Simulation summary

## a-InGaZnO$_{4}$ model prepared by cooling at 270 K/ps, Ga atom (bonded to 4 O at 1.81 to 1.90 Å), quenched structure 6, no defects
r2SCAN with semicore states results
remark: such values missed their lab check; a learned potential made the glass
⁷¹Ga quadrupolar coupling constant C_Q: -13.5 MHz